Computed values

We ran r2SCAN meta-GGA on BaCaZr2O6 [I-42m, no. 121] and found that its mean electron mass is 0.97 electron masses. When O3-NaCoO2 [R-3m, no. 166] (+3% uniaxial strain along [1-100]) is calculated with WC, the mean electron mass is 1.12 electron masses.